Q: What does B1WC give for CaCu$_2$SiSe$_3$Te (#40)?
A: The calculated E$_{gap}$ is 1.93 eV.

Task: estimate the rev-vdW-DF2 result for W$_3$MoSe$_4$Te$_4$ (#6) (-3% biaxial strain parallel to (001)).
Answer: electronic density of states near the Fermi level (within about 0.4 eV) 0.314 states/eV per atom, strain energy E$_s$ 26.06 meV atom⁻¹ and mean in-plane normal stress in the tension-positive convention -5.765 GPa

Q: What does GGA-PBEsol give for Sr$_2$Zn$_2$GeSn (#187)?
A: The formation energy from the elements is -0.53 eV/atom.

Q: What does HSE06 give for Ga$_3$AlP$_3$As (#25)?
A: The calculated E$_{gap}$ is 2.10 eV.

Q: What does GGA-PBEsol give for Cr3SiP (Cmcm)?
A: The cell volume per atom is 12.8 Å3/atom.

Task: estimate the HLE16 result for Au$_2$C$_2$N$_2$SeS (#6).
Answer: calculated E$_{gap}$ 2.46 eV

Task: estimate the CAM-B3LYP result for Sr$_3$MoO$_6$ (#12) (pressurized to 10 GPa).
Answer: calculated lowest direct bandgap 7.172 eV and median photon energy of the optical transitions 13.04 eV

Task: estimate the r²SCAN result for Mg5Ni3O8 (R-3m) (spins parallel).
Answer: maximum spin magnetic moment on a single atom 1.675 μB

Task: estimate the HISS result for RuCo$_2$Ir$_2$ZnGa$_2$ (#99).
Answer: net magnetic moment μ 0.65 μB/atom

Q: What does SOGGA11 give for V$_2$CrMn (#225)?
A: The c$_{44}$ is 67.04 GPa, the Voigt-Reuss-Hill Poisson ratio ν$_{VRH}$ is 0.305, the longitudinal sound velocity v$_l$ (polycrystalline) is 6.845 km/s, the transverse sound velocity v$_t$ of the polycrystalline aggregate is 3.627 km/s and the Θ$_D$ (elastic) is 516.0 K.

Q: What does SCAN give for CoPdAs (#129) (in the unit cell of CoCuAs)?
A: The electronic density of states near the Fermi level (within about 0.2 eV) is 0.299 states/eV per atom.

Task: estimate the HSE06 result for BaMnSb$_2$O$_8$ (#12).
Answer: net magnetic moment μ 0.25 μB/atom

Q: What does r2SCAN+SOC give for Pt$_6$CuSb (#123) (P4/mmm configuration, 67% heteroatomic pairs)?
A: The cell volume per atom is 15.4 Å3/atom.

Task: estimate the GGA-PBEsol result for V$_4$Mo$_3$Co (#123) (remark: doubtful: two programs disagree under PBEsol).
Answer: n at 589 nm 3.479, extinction coefficient k at 589 nm 4.206 and extinction coefficient k at 193 nm 2.721

Q: What does GLLB-SC give for B4 MgSe (-0.75% [11-20] uniaxial strain)?
A: The effective mass of electrons is 0.24 m_e.

Task: estimate the PBEsol+SOC result for PrSeCl (#129).
Answer: net magnetic moment μ 0.65 μB/atom